Simulation summary

a free-standing (001) film of 6 cation layers cut from monoclinic (P21/c) Hf0.5Zr0.5O2, Hf and Zr in alternate planes, 2×1 cell, bare, doped with 2 N for O and 1 O vacancy per 53 Å² cell, dopants in the second cation layer at the face with the lower vacuum level before doping by r²SCAN on r²SCAN+rVV10 geometries (remark: the same calculation in r2SCAN+rVV10 missed its lab check; the doped film is only metastable with the dopants in the middle) => segregation energy relative to the middle of the film (negative if favorable) -0.033 eV per N
wurtzite GaN in P63mc, Au on Ga's site, charge -1, spin 1/2, about C3v symmetry by PBEsol on HSE06 geometries => summed spin population Σρ(Au) 0.37 electrons, summed spin population Σρ(Ga) 0.04 electrons, summed spin population Σρ(N) 0.59 electrons
monoclinic HfO2 in P21/c, Ca on Hf's site next to interstitial H, net spin 1 μB at charge -2 and 0 μB at charge -3, in a metastable form at charge -2 by r²SCAN (remark: one charge is never the lowest (negative U); the pair isn't bound at some charges; the host also self-traps holes; from an extrapolated curve; such barriers missed their lab check, and real ones can be far lower) => classical barrier to hole trapping by the defect in charge state -3, from configuration-coordinate curves 0.20 eV
the gas-phase protolysis BHCl2 + H2 → BH2Cl + HCl by ωB97X-D3(BJ) => reacting B-Cl bond length in reactant 1 1.74 angstrom, Mayer bond order of the reacting B-Cl bond in the first reactant 1.32, Hirshfeld stockholder charge of the first reactant's boron atom 0.16 e, length of the reacting H–H bond in the second reactant 0.76 angstrom, Mayer bond order for the H-H bond of the second reactant that undergoes reaction 1.00
gaseous Cr(CO)5(N2)⁻, in loosely held pieces, anion of: pentacarbonyl(dinitrogen)chromium by ωB97M-V//ωB97X-D3(BJ) => ground-state multiplicity 2
the second transition state in the aqueous cleavage of the Si-N bond of Si(NHSiH3)(OH)2-NHSiH3 (a cluster model of silicon nitride) by HO2⁻ (keeping its O-O bond), 3 further explicit waters, etchant at 1 mol/L, associative path; at this point: H transfer by ωB97M-V/SMD//B3LYP-D4 => Si-N WBO (bond to leaving group) 0.54, intrinsic atomic orbital (IAO) charge on the Si center 1.78 e, IAO charge q(N) of the leaving atom -1.04 e
non-crystalline In–Ga–Zn oxide with [In]:[Ga]:[Zn] = 1:2:1, O atom (bonded to 1 In, 1 Ga and 1 Zn; to 1 In and 2 Ga without the defect; 3.70 Å from the defect) at interstitial H (charge -1; as a hydroxyl; nearest metals Zn at 2.3 Å, Ga at 2.6 Å, In at 2.7 Å, In at 2.7 Å and In at 2.8 Å) by HSE06 on r²SCAN geometries (remark: such values missed their lab check; a learned potential made the glass; metals trap two of the electrons, and in HSE06 such forms are almost never as stable as charge +1; includes a lasting rearrangement of the glass) => ¹⁷O NMR quadrupolar coupling parameter C_Q 5.79 MHz
amorphous Ga-Zn oxide (Ga:Zn = 5:1), O atom (bonded to 3 Ga; 3.70 Å from the defect) at an O vacancy with one H 3.9 Å away (charge +1; as H on metal; the missing O was bonded to 3 Ga; the metals nearest to the vacant site are Ga at 1.8 Å, Ga at 2.1 Å, Ga at 2.4 Å, Ga at 2.9 Å and Ga at 3.2 Å) by HSE06 on r²SCAN geometries (remark: such values missed their lab check; a learned potential made the glass) => ¹⁷O NMR quadrupolar coupling parameter C_Q 6.56 MHz
amorphous In-Zn oxide (In:Zn = 1:2), Zn atom (bonded to 4 O and 1 H; to 4 O without the defect; 1.70 Å from the defect) at an O vacancy holding one H (charge -1; as H on metal; the missing O was bonded to 4 Zn; nearest metals Zn at 1.6 Å, Zn at 1.6 Å, Zn at 1.8 Å, Zn at 2.1 Å and Zn at 3.3 Å) by r²SCAN (remark: not checked against measurements; a learned potential made the glass; it may ionize in a larger cell; metals trap two of the electrons, and in HSE06 such forms are almost never as stable as charge +1; without the cell's charged background, about 0.2 eV higher per unit of positive charge; with the core hole its sign may differ) => Zn 1s BE shift (initial state only) vs. mean Zn BE of the defect-free film 0.05 eV, initial-state Zn 1s core-level shift (CLS) from the same atom's binding energy in the pristine structure -0.19 eV
gas-phase silylation Ir(hfac)(CO)2 + Si2H6 → Ir(SiH3)(CO)2 + SiH3OC(CF3)(CHC(CF3)(O)), hfac: hexafluoroacetylacetonate by transition-state theory with Eckart tunneling on ωB97M-V//ωB97X-D3(BJ) (remark: not checked against measurements) => log10 of the per-collision reaction probability at 100 °C in the high-pressure limit -15.6, log10 of the per-collision reaction probability at 200 °C in the high-pressure limit -13.5, log10 of the per-collision reaction probability at 300 °C in the high-pressure limit -12.1, log10 of the per-collision reaction probability at 400 °C in the high-pressure limit -11.1
a single V adatom on V(110) by r²SCAN+rVV10 (remark: this method missed its lab check on barriers; functionals disagree on its spin; the slab's magnetism may be an artefact) => activation energy for adatom hopping along the easiest direction 0.125 eV
interstitial N near the interface of amorphous HfO2 on amorphous InGaZn4O7, 0.6 Å into the amorphous HfO2 from interface 2, bonded to 3 O at charge +5, bonded to 1 Hf + 1 In + 1 O + 1 Zn at charge -1 by HSE (remark: one site in one model; includes a wider rearrangement of the stack; not converged with the cell's size; its depth differs with its charge; this method missed its lab check; includes rebonding) => ε_vert(+3→+4) − E_VBM(a-InGaZn4O7) 0.17 eV, relaxation energy after the vertical transition from charge +3 to +4 1.29 eV, configuration coordinate displacement ΔQ for the +4/+3 transition 8.0 amu^½ Å